Q: What does scalar-relativistic PBE0 give for an isolated Ca⁰–Pb⁰ atom pair (lowest-energy electronic solution found, classical scattering integral over the repulsive part of the pair potential, energy as ECM) (remark: not checked against measurements)?
A: The momentum transfer cross-section σmt at a collision energy of 100 eV is 5.04 Å², the momentum transfer cross-section σmt at a collision energy of 300 eV is 3.03 Å², the momentum transfer cross-section σmt at a collision energy of 1000 eV is 1.61 Å² and the momentum transfer cross-section σmt at a collision energy of 3000 eV is 0.840 Å².

Task: estimate the non-spin-polarized r2SCAN+rVV10//rev-vdW-DF2 result for the reaction Ru(CH2CHCH2)* → Ru* + CH2CHCH2* on Ru(0001) (remark: the same calculation in rev-vdW-DF2 missed its lab check; these minima needn't be the lowest).
Answer: intrinsic forward barrier from the minimum immediately before the transition state 0.136 eV and Ea,rev from the local minimum directly following the TS -0.006 eV

Task: estimate the r2SCAN+rVV10 result for one He atom in amorphous SiBCN with 8% H (modelled as Si28B24N54C8H10) (at one cell's bottleneck, in a ring of 3 Si, 4 B, 1 C and 6 N atoms, centred 1.46 Å from the nearest atom of the undisturbed glass, closest contact He to H 1.74 Å, at the transition state) (remark: the glass is a bond-switching model).
Answer: highest harmonic vibrational wavenumber of the guest in the rigid glass 590 cm⁻¹ and rigid-host harmonic frequency ω of guest mode 2 (in descending order of frequency) 260 cm⁻¹

Q: What does optB88-vdW on rev-vdW-DF2 geometries give for an ordered monolayer of the phosphonic acid C11H25O3P (R-PO(OH)2 → RPO3H* + ½ H2, R = undecyl) on bare Cu(100) (remark: not checked against measurements; a small difference, which magnifies errors; at one density or more, a proton has passed between the heads, so the equation gives their average form)?
A: The reaction energy ΔEr per molecule inserted into the monolayer (from 4.51 to 5.26 molecules/nm², negative if downhill) is -2.9 eV.

Q: What does DFT (PBEsol) give for the jump of one solute Ru atom into a neighboring Ir vacancy in Ir (Fm-3m) (2.72 Å jump with fractional vector 0, 0.5, 0.5) (remark: not checked against measurements; not relaxed in its magnetic state)?
A: The saddle-point energy relative to the initial state is 2.90 eV.

Task: estimate the HSE06 on r2SCAN+rVV10 geometries result for a free-standing HfO₂ slab (parent phase: monoclinic P21/c, orientation: (111), cation layers: 3) (lateral cell dimensions optimized, as-cut areas used, no adsorbates) (remark: this method missed its lab check; the k-mesh can miss a band edge).
Answer: ionisation energy I from bulk Ev (mean of top and bottom faces) 8.07 eV

Task: estimate the r2SCAN with semicore states result for an O atom (bonded to 2 In and 2 Zn at 1.95 to 2.32 Å) in amorphous indium-zinc oxide (2:1 In:Zn) (defect-free, melt-quenched sample 1) (remark: such values missed their lab check; a learned potential made the glass; the sign means little, as η is near 1).
Answer: NQCC C_Q for ¹⁷O 1.72 MHz

Q: What does LAK on r2SCAN geometries give for bulk Ge (Fd-3m) containing P_Ge defects at a site fraction of 0.781% (3.4×10²⁰ cm⁻³) (periodic dopants in the neutral charge state, undoped r2SCAN lattice vectors, spin-orbit effects omitted, bottom of the conduction band taken at L) (remark: not checked against measurements; the sampled k-points may miss some valleys)?
A: The EF − EC (undoped host with the same number of electrons in jellium) is 0.271 eV.

Task: estimate the LAK on r2SCAN geometries result for an O atom (bonded to 1 In, 1 Ga and 2 Zn; 2.84 Å from the defect) at an O vacancy (charge +2; the missing O was bonded to 1 In and 2 Ga; nearest metals In at 2.2 Å, Ga at 2.2 Å, Ga at 2.3 Å, In at 3.4 Å and Zn at 3.4 Å) in a-InGaZnO (In:Ga:Zn = 2:3:1) (remark: such values missed their lab check; a learned potential made the glass).
Answer: NQCC C_Q for ¹⁷O -1.77 MHz

Q: What does r2SCAN+rVV10 give for the reaction O-H* + AlMe2Cl → O-AlMeCl* + CH4 (first ligand exchange) on hydroxylated monoclinic-phase ZrO₂ (-111), bridging OH site density 4.5 per nm² (surface cell area 1.33 nm²)?
A: The length of the newly formed Al-O bond in the product is 1.73 Å.

Task: estimate the LC-ωPBE-D3(BJ)/SMD//B3LYP-D4 result for the aqueous cleavage of the Si-O bond of Si(OH)3-OH by HF2⁻ (1 further explicit water, etchant at 1 mol/L, associative path) (remark: this method missed its lab check; with so few waters the separated reactants lie too high, so the etchant seems too reactive).
Answer: Gibbs free energy barrier at 25 °C (largest rise from the reactants or any preceding minimum) 44.0 kJ mol⁻¹ and log10 of the reaction rate per bond in 1/s from the Eyring equation at 25 °C with 1 M etchant 5.1

Q: What does r2SCAN+rVV10//rev-vdW-DF2 give for the step RhO(L)* → Rh(L)* + O* on Rh(111) (L = N,N'-dimethylacetamidinate) (Me-amd: N,N'-dimethylacetamidinate) (remark: the same calculation in rev-vdW-DF2 missed its lab check; the slab's lower magnetic state isn't used)?
A: The activation energy (Ea) relative to the adsorbed reactant state is 0.37 eV.

Q: What does ωB97X-D3(BJ) give for gaseous SnMe(CF3) (name: methyl(trifluoromethyl)tin)?
A: The net Hirshfeld charge on the Sn atom is 0.41 e, the sum of Hirshfeld atomic charges over the CH3 ligand is -0.14 e and the Hirshfeld charge on the CF₃ group is -0.27 e.

Q: What does DFT (r2SCAN) give for an In atom (bonded to 5 O; to 6 O without the defect; 2.56 Å from the defect) at an O vacancy holding one H (charge -1; as H on metal; the missing O was bonded to 3 In and 1 Ga; nearest metals In at 2.2 Å, In at 2.2 Å, Ga at 2.6 Å, In at 2.9 Å and In at 3.0 Å) in amorphous In-Ga-Zn oxide (In:Ga:Zn = 4:1:1) (remark: such values missed their lab check, which had only other elements; a learned potential made the glass; metals trap two of the electrons, and in HSE06 such forms are almost never as stable as charge +1; includes a lasting rearrangement of the glass; the sign means little, as η is near 1)?
A: The ¹¹⁵In NQCC (C_Q) is -185 MHz and the asymmetry parameter η of the electric field gradient tensor is 0.91.

Q: What does ωB97M-V//ωB97X-D3(BJ) give for the gas-phase dissociation nPrNH2⁺ → C2H5 + CH2NH2⁺ (parent molecule: propylamine) (remark: not checked against measurements)?
A: The ΔE_diss(0 K) is 1.01 eV.

Q: What does DFT (r2SCAN) give for low-density a-InGaZnO₄ (5.24 g/cm³) with interstitial O (site hosting a peroxide anion at net defect charge 0, cation–O distances 1.93 Å (Ga) and 2.28 Å (In) for one atom, 1.96 Å (Zn) and 2.22 Å (In) for the other) (remark: a learned potential made the glass; not checked against measurements, and a related check on crystals missed; a single hole may be bound too weakly; one site in one model; a lower form of another sort isn't counted)?
A: The U_eff is -0.39 eV.

Q: What does DFT (r2SCAN) give for an O atom (bonded to 2 Ga and 1 Zn; 3.75 Å from the defect) at interstitial H (charge -1; as a hydroxyl; nearest metals Ga at 2.4 Å, Zn at 2.5 Å, Zn at 2.5 Å, Zn at 2.6 Å and Zn at 3.0 Å) in amorphous Ga-Zn oxide (Ga:Zn = 1:5) (remark: not checked against measurements; a learned potential made the glass; it may ionize in a larger cell; metals trap two of the electrons, and in HSE06 such forms are almost never as stable as charge +1; includes a lasting rearrangement of the glass; without the cell's charged background, about 0.2 eV higher per unit of positive charge; with the core hole its sign may differ)?
A: The initial-state O 1s core-level shift (CLS) from the mean O binding energy in the defect-free film is 0.05 eV and the O 1s binding energy shift without final-state effects, relative to the same atom in the absence of the defect is -0.15 eV.

Q: What does optB88-vdW//r2SCAN+rVV10 give for the reaction O-H* + Ru(tmm)(CO)3 → O-Ru(CO)3(tmm·H)* (Ru(tmm)(CO)3 = tricarbonyl(trimethylenemethane)ruthenium) on methylated amorphous SiO₂ with 2.8 Si-CH₃/nm² and 1.4 OH/nm² (model of SiOCH) (1.45 nm² surface unit cell) (remark: not checked against measurements; one patch of a glass that a learned potential made; the slab may have a lower form)?
A: The adsorbed-product state energy with respect to the isolated reactants is -1.03 eV.

Task: estimate the optB88-vdW//r2SCAN+rVV10 result for the reaction MoCl5 → MoCl4* + Cl* at a full inhibitor layer of pivalic acid (bound by tBuCOOH → C5H9O2* + ½ H2; 3.9 per nm²), less one molecule per cell, on TiN (100), bare (1.78 nm² surface unit cell) (remark: not checked against measurements; a product has no bond to the surface, and might desorb).
Answer: adsorbed-product state energy with respect to the isolated reactants -1.95 eV

Q: What does RPBE give for Sb_Si at the (211) twin boundary in C11b WSi₂ (area per solute atom of 0.85 nm²) (remark: not checked against measurements)?
A: The E_seg,min (from a substitutional site in bulk WSi₂, negative if bound) is -1.25 eV.

Q: What does PBE0-D3(BJ)//ωB97X-D3(BJ) give for the gas-phase dissociation SF2Br → SFBr + F (remark: not checked against measurements)?
A: The ΔE_diss(0 K) is 2.20 eV.

Task: estimate the ωB97M-V//ωB97X-D3(BJ) result for the gas-phase dissociative electron attachment e⁻ + SiF(NCO) → SiF⁻ + NCO (remark: not checked against measurements).
Answer: Eth (thermochemical, 0 K) 4.23 eV

Task: estimate the DFT (r2SCAN) result for N on O's site in a stack of amorphous HfO₂ between TiN(111) electrodes with 5.2 more O per nm² (interface #1, 1.3 Å from the electrode's outermost atomic layer, first shell of 1 Hf and 3 Ti, 8.6×10¹³/cm²) (remark: one site in one model; includes a wider rearrangement of the stack; not checked against measurements).
Answer: defect formation energy at the electrode Fermi level, referenced to N₂ and O₂ molecules 0.40 eV

Task: estimate the r2SCAN+rVV10 result for monolayer H-MoTe2 on a polar monolayer of α-In2Se3 (2×2 on √3×√3 cells, rotated by 30°, the polar layer strained to fit) (remark: not checked against measurements).
Answer: biaxial strain of the α-In2Se3 layer 1.38 % and biaxial strain of the H-MoTe2 layer 0 %